First-principles data

fluorinated monoclinic HfO2(001) with a bridging F coverage of 7.6 per nm², in which 3.8 O per nm² have been replaced by 2 F each (lateral cell area of 1.05 nm²) was studied in r²SCAN+rVV10 (remark: the starting surface has a lower form), where its mean net atomic charge (Bader) of added F with 2 Hf neighbors equals -0.74 e and its mean bonded F-Hf interatomic distance, added F attached to 2 Hf equals 2.067 Å.